Al substituting for Zn in NbPd5Zn (P4/mmm) (1 in 4) was studied in v2-sregTM, where its density of states within about 0.4 eV of the Fermi level equals 0.224 states/eV per atom.
A cadmium dopant on a germanium site (CdGe) in Hf₄Co₇Ge₆ (Im3̄m) (8.33% Cd) was studied in HSE12s, where its density of states within about 0.4 eV of the Fermi level equals 0.137 states/eV per atom.
Within DFT (PBEsol), a rhenium dopant on a palladium site (RePd) in 1T-palladium ditelluride (1 in 9) is found to have a density of states within about 0.4 eV of the Fermi level of 0.480 states/eV per atom.
A silicon dopant on a boron site (SiB) (next to 3 As and 1 P) in B₄NP₂As (Cm) (1 in 16) was studied in HSE06 hybrid DFT, where its density of states within about 0.4 eV of the Fermi level equals 0.106 states/eV per atom.
Within HSEsol, AgCu₉ (P4/m) is found to have a density of states within about 0.4 eV of the Fermi level of 0.222 states/eV per atom.
Within optPBE-vdW, a neutral Sr-on-Mg antisite in BaSrMg2Si2 (P4mm) (24-atom cell) is found to have a density of states within about 0.4 eV of the Fermi level of 0.171 states/eV per atom.
Within DFT (PBEsol), Zr₅NbC₅ (C2/m) (remark: doubtful: it relaxed to a cell whose proportions differ from the given one's by over 8%) is found to have a density of states within about 0.4 eV of the Fermi level of 0.334 states/eV per atom.
CaY₂In₉ (P4/mmm) was studied in HSEsol, where its density of states within about 0.4 eV of the Fermi level equals 0.403 states/eV per atom.
A niobium dopant on a chromium site (NbCr) in Ba₂ZrCrO₆ (Fm3̄m) (1 in 4) was studied in r²SCAN+rVV10, where its density of states within about 0.4 eV of the Fermi level equals 0.230 states/eV per atom, its spin polarisation near the Fermi level equals 99.97 %, its net spin moment of the cell equals 7 μB and its largest spin moment on one atom equals 2.099 μB.
A neutral rhodium antisite on the iridium site (RhIr) in NbIr₂Rh (P4/mmm) (32-atom cell) was studied in mBEEF, where its density of states within about 0.4 eV of the Fermi level equals 0.435 states/eV per atom.
Within MS-PBEl, a silicon dopant on a gallium site (SiGa) in PtAuGa₂ (P3̄m1) (16.7% Si) is found to have a density of states within about 0.4 eV of the Fermi level of 0.393 states/eV per atom.
A neutral bismuth antisite on the tin site (BiSn) (site 1 of 2) in Pd₁₂Sn₃Bi (P4/mmm) (32-atom cell) was studied in rev-vdW-DF2, where its density of states within about 0.4 eV of the Fermi level equals 0.382 states/eV per atom.
Within DFT (PBEsol), a neutral indium antisite on the cadmium site (InCd) in spinel cadmium indium selenide (28-atom cell) is found to have a density of states within about 0.4 eV of the Fermi level of 0.143 states/eV per atom.
Within r2SCAN meta-GGA, Ti₄MoWSe₂Te₁₀ (Cm) is found to have a density of states within about 0.4 eV of the Fermi level of 0.695 states/eV per atom.
A neutral N-on-C antisite in Hf3CN2 (P-1) (24-atom cell) was studied in optB88-vdW, where its density of states within about 0.4 eV of the Fermi level equals 0.268 states/eV per atom.
A lead dopant on a molybdenum site (PbMo) in B2 MoW (12.5% Pb) was studied in HSE06 hybrid DFT, where its density of states within about 0.4 eV of the Fermi level equals 0.391 states/eV per atom.